Computed values

tetragonal Ti3 W1 Zn2 (P4/mmm, #123)
functional: DFT-PBEsol
incompressibility: 141 GPa

tetragonal Co2 Ir1 Nb1 (P4/mmm, #123)
functional: PET-OMat-S (machine-learned potential)
incompressibility: 243 GPa

tetragonal zinc silicate (I-42m, #121)
functional: DFT-PBEsol
incompressibility: 108 GPa

trigonal C5 Nb2 Si3 (P3m1, #156)
functional: DFT-PBEsol
incompressibility: 204 GPa

tetragonal Mg2 N4 Si1 Sn1 (I-4, #82)
functional: PET-OMAD-S (machine-learned potential)
incompressibility: 147 GPa

CaTlInBr2Cl2 (Cm)
functional: PET-OMAD-S (machine-learned potential)
incompressibility: 12 GPa

triclinic Al1 As2 Ga4 N3 (P1, #1)
functional: DFT-PBEsol
incompressibility: 123 GPa

tetragonal La1 Ni1 P2 Pd1 (I-4m2, #119)
functional: DFT-PBEsol
incompressibility: 142 GPa

rhombohedral Ga4 In1 N5 (R3m, #160)
functional: PET-OMat-S (machine-learned potential)
incompressibility: 151 GPa

tetragonal Ir1 Pt1 Sc1 Sn1 (I-4m2, #119)
functional: PET-MAD-S 1.6 (machine-learned potential)
incompressibility: 165 GPa

hexagonal Ag1 Cu1 Ge2 La2 (P-6m2, #187)
functional: MACE-MPA-0 (machine-learned potential)
incompressibility: 63 GPa

monoclinic Ge3 S8 Sn1 (C2, #5)
functional: DFT-PBEsol
incompressibility: 19 GPa

tetragonal Al1 Pd1 Rh1 Zn1 (P4mm, #99)
functional: PET-OMat-S (machine-learned potential)
incompressibility: 158 GPa

rhombohedral Ba4 Mg1 Te5 (R-3m, #166)
functional: PET-OMAD-S+D3(BJ) (machine-learned potential)
incompressibility: 38 GPa

tetragonal Cl4 Pb1 Sr1 (P4/mmm, #123)
functional: SevenNet-0 (machine-learned potential)
incompressibility: 33 GPa

hexagonal potassium lanthanum sulfide (P63/mmc, #194)
functional: DFT-PBEsol
incompressibility: 40 GPa

triclinic In6 S1 Se2 Te3 (P1, #1)
functional: HSE06+D3(BJ)
remark: doubtful: it relaxed to a cell whose proportions differ from the given one's by over 8%
incompressibility: 36 GPa

orthorhombic Cr3 Ir2 Ni1 Zr6 (Cmmm, #65)
functional: DFT-PBEsol
incompressibility: 165 GPa

tetragonal Ag1 In2 Nb1 (P4/mmm, #123)
functional: DFT-PBEsol
incompressibility: 121 GPa

trigonal Ba2 Ni1 O6 Pd1 (P3m1, #156)
functional: PBEsol+U
incompressibility: 71 GPa

LiY2RuO6 (P21/c)
functional: SevenNet-l3i5 (machine-learned potential)
remark: not the ground state
incompressibility: 116 GPa

tetragonal Ca1 O2 Zn1 (P4/mmm, #123)
functional: DFT-PBEsol
incompressibility: 119 GPa

tetragonal Cu2 Hf1 Ti3 (P4mm, #99)
functional: DFT-PBEsol
incompressibility: 135 GPa

monoclinic C2 N1 Nb6 O3 (Cm, #8)
functional: DFT-PBEsol
incompressibility: 269 GPa

tetragonal Cd1 Ga1 Sn2 (P4/mmm, #123)
functional: DFT-PBEsol
incompressibility: 56 GPa

ZnCdGa4O8 (F-43m)
functional: GFN1-xTB (tight binding)
incompressibility: 87 GPa

monoclinic Cl2 Cs1 I2 K1 Pd1 (P2/m, #10)
functional: HISS
incompressibility: 10 GPa

tetragonal Hg4 Mg1 S3 Te2 (I-4m2, #119)
functional: DFT-PBEsol
incompressibility: 50 GPa

orthorhombic C1 Si1 Ti2 (Imm2, #44)
functional: DFT-PBEsol
incompressibility: 193 GPa

trigonal Mg1 S4 Se2 Zn5 (P3m1, #156)
functional: optPBE-vdW
incompressibility: 61 GPa

orthorhombic Al1 La1 Pd2 (Pmmn, #59)
functional: DFT-PBEsol
incompressibility: 86 GPa

monoclinic S8 Ti1 W1 Zr2 (C2/m, #12)
functional: PET-MAD-S 1.6 (machine-learned potential)
incompressibility: 48 GPa